{"compound": "a Si vacancy with added H near the interface of amorphous SiO2 on amorphous InGaZnO4", "system": "1.8 Å into the amorphous SiO2 from interface 1", "method": "TASK", "remark": "one site in one model; one charge is only metastable; includes a wider rearrangement of the stack; a broken-symmetry spin state; the same calculation in HSE06 missed its lab check", "thermodynamic transition level ε(+2/+1) relative to the valence band maximum of amorphous InGaZnO4 [eV]": -1.48}